crystal  space group  case  theory  remark  result
Ba2SrGa intermetallic  #123  K_{Ba}, 1 in 16  vdW-DF  -  density of electronic states g(E) within roughly 0.4 eV on either side of the Fermi level 1.047 states/eV per atom
FeCo5Al6 intermetallic  #65  Fe_{Al}[0] (next to 6 Co and 2 Fe), 36-atom cell  DFT (r2SCAN)  -  density of electronic states g(E) within roughly 0.4 eV on either side of the Fermi level 0.324 states/eV per atom; spin polarization near EF 9.57 %; net spin magnetization integrated over the cell 4.945 μB; largest atomic spin magnetic moment 3.063 μB
indium telluride In3Te4  #166  -  HSE06+D3(BJ)  -  density of electronic states g(E) within roughly 0.4 eV on either side of the Fermi level 0.193 states/eV per atom
magnesium scandium selenide MgScSe2  #160  S_{Se} (site 1 of 2), 1 in 14  r2SCAN+SOC  -  density of electronic states g(E) within roughly 0.4 eV on either side of the Fermi level 0.505 states/eV per atom
CuAu-type NbIr  -  W_{Nb}, 12.5% W  hybrid DFT (HSE06)  -  density of electronic states g(E) within roughly 0.4 eV on either side of the Fermi level 0.488 states/eV per atom
2H-TaS2  P63/mmc  I substituting for S, 1 in 16  optB86b-vdW  doubtful: the cells may differ in a second way, such as a distortion that only some of them made, so their differences needn't come from the stated change  density of electronic states g(E) within roughly 0.4 eV on either side of the Fermi level 0.510 states/eV per atom
Ca5Pd2 intermetallic  #2  Ta_{Ca} (4-fold site), 1 in 20  r2SCAN+rVV10+SOC  -  density of electronic states g(E) within roughly 0.4 eV on either side of the Fermi level 0.694 states/eV per atom
LaScP  I4/mmm  -  r2SCAN+SOC  -  density of electronic states g(E) within roughly 0.4 eV on either side of the Fermi level 1.112 states/eV per atom